compound, space group, case, method, result
PtS2Se2Sn, "P2/m, monoclinic", "ultrathin sheet, 1 monolayer", vdW-DF, electron affinity 4.85 eV
MoReS4, "Pmmn, orthorhombic", "ultrathin sheet, 1 monolayer", PBE+D3(BJ), work function 4.50 eV